Computed values

crystal & system & method & remark & work function of the uncoated surface [eV] \\
\hline
pristine Cu(100) & ordered monolayer of the carboxylic acid C13H26O2 (R-COOH → RCOO* + ½ H2, R = dodecyl), 4.51 molecules/nm², 2 per cell & optB88-vdW on rev-vdW-DF2 geometries & not checked against measurements; noisy by about 0.05 eV & 4.85 \\
pristine Mo(110) & ordered monolayer of the carboxylic acid C5H10O2 (R-COOH → RCOO* + ½ H2, R = butyl), 4.77 molecules/nm², 1 per cell & r2SCAN+rVV10 on rev-vdW-DF2 geometries & not checked against measurements & 4.76 \\